First-principles data

PtAl2 in Fm-3m, interstitial H, under 1 bar of H2, if no compound forms by PBEsol on rescaled r2SCAN geometries (remark: not checked against measurements) → log10 of the hydrogen solubility (atoms per host atom) at 100 °C -9.0, log10 of the hydrogen solubility (atoms per host atom) at 400 °C -6.2, log10 of the hydrogen solubility (atoms per host atom) at 800 °C -4.8
titanium (Ti) in No. 194, H at a vacancy trap site, equilibrium vacancies, 1 bar H2, compound formation excluded by PBEsol on rescaled r2SCAN geometries (remark: not checked against measurements) → log10 of the hydrogen solubility (atoms per host atom) at 100 °C -21.4, log10 of the hydrogen solubility (atoms per host atom) at 400 °C -13.1, log10 of the hydrogen solubility (atoms per host atom) at 800 °C -9.2
tungsten mononitride (WN) in No. 221, hydrogen interstitial (H_i), p(H2) = 1 bar, compound formation neglected by RPBE on rescaled r2SCAN geometries (remark: not checked against measurements) → log10 of the hydrogen solubility (atoms per host atom) at 100 °C -7.0, log10 of the hydrogen solubility (atoms per host atom) at 400 °C -5.7, log10 of the hydrogen solubility (atoms per host atom) at 800 °C -5.0
scandium trialuminide (Al3Sc) in No. 221, hydrogen interstitial (H_i), p(H2) = 1 bar, compound formation neglected by r2SCAN (remark: not checked against measurements) → log10 of the hydrogen solubility (atoms per host atom) at 100 °C -12.3, log10 of the hydrogen solubility (atoms per host atom) at 400 °C -8.1, log10 of the hydrogen solubility (atoms per host atom) at 800 °C -6.1
trinickel aluminide (Ni3Al) in No. 221, hydrogen interstitial (H_i), p(H2) = 1 bar, compound formation neglected by PBEsol on rescaled r2SCAN geometries (remark: not checked against measurements; run without spin, though r2SCAN would give the crystal moments; beyond the dilute limit, so only a formal value) → log10 of the hydrogen solubility (atoms per host atom) at 100 °C 5.5, log10 of the hydrogen solubility (atoms per host atom) at 400 °C 1.3, log10 of the hydrogen solubility (atoms per host atom) at 800 °C -0.7
iridium monosilicide (IrSi) in No. 62, hydrogen interstitial (H_i), p(H2) = 1 bar, compound formation neglected by RPBE on rescaled r2SCAN geometries (remark: not checked against measurements) → log10 of the hydrogen solubility (atoms per host atom) at 100 °C -12.7, log10 of the hydrogen solubility (atoms per host atom) at 400 °C -8.4, log10 of the hydrogen solubility (atoms per host atom) at 800 °C -6.4
V in Im-3m, H trapped at a vacancy, vacancies in equilibrium, under 1 bar of H2, if no compound forms by RPBE on rescaled r2SCAN geometries (remark: not checked against measurements; run without spin, though r2SCAN would give the crystal moments) → log10 of the hydrogen solubility (atoms per host atom) at 100 °C -27.2, log10 of the hydrogen solubility (atoms per host atom) at 400 °C -16.3, log10 of the hydrogen solubility (atoms per host atom) at 800 °C -11.2
trimolybdenum silicide (Mo3Si) in No. 223, hydrogen interstitial (H_i), p(H2) = 1 bar, compound formation neglected by r2SCAN+rVV10 on rescaled r2SCAN geometries (remark: not checked against measurements) → log10 of the hydrogen solubility (atoms per host atom) at 100 °C -18.3, log10 of the hydrogen solubility (atoms per host atom) at 400 °C -11.6, log10 of the hydrogen solubility (atoms per host atom) at 800 °C -8.4
molybdenum mononitride (MoN) in No. 62, hydrogen interstitial (H_i), p(H2) = 1 bar, compound formation neglected by RPBE on rescaled r2SCAN geometries (remark: not checked against measurements; the defect's cell may have distorted, which slightly raises its energy) → log10 of the hydrogen solubility (atoms per host atom) at 100 °C -32.5, log10 of the hydrogen solubility (atoms per host atom) at 400 °C -19.6, log10 of the hydrogen solubility (atoms per host atom) at 800 °C -13.7
titanium monoaluminide (TiAl) in No. 123, hydrogen interstitial (H_i), p(H2) = 1 bar, compound formation neglected by r2SCAN (remark: not checked against measurements; run without spin, though r2SCAN would give the crystal moments) → log10 of the hydrogen solubility (atoms per host atom) at 400 °C -2.7, log10 of the hydrogen solubility (atoms per host atom) at 800 °C -3.0
vanadium(IV) carbide (VC) in No. 225, hydrogen interstitial (H_i), p(H2) = 1 bar, compound formation neglected by RPBE on rescaled r2SCAN geometries (remark: not checked against measurements; run without spin, though r2SCAN would give the crystal moments) → log10 of the hydrogen solubility (atoms per host atom) at 100 °C -27.4, log10 of the hydrogen solubility (atoms per host atom) at 400 °C -16.5, log10 of the hydrogen solubility (atoms per host atom) at 800 °C -11.5
hafnium(III) nitride (HfN) in No. 225, hydrogen interstitial (H_i), p(H2) = 1 bar, compound formation neglected by RPBE on rescaled r2SCAN geometries (remark: not checked against measurements) → log10 of the hydrogen solubility (atoms per host atom) at 100 °C -25.5, log10 of the hydrogen solubility (atoms per host atom) at 400 °C -15.8, log10 of the hydrogen solubility (atoms per host atom) at 800 °C -11.3